formula, symmetry, case, theory, remark, enthalpy relative to the wurtzite structure [meV/atom]
hexagonal cadmium(II) sulfide (CdS), "P63/mmc, hexagonal", at 3 GPa, revPBE, doubtful: it includes the strain energy of another functional's geometry, 114.1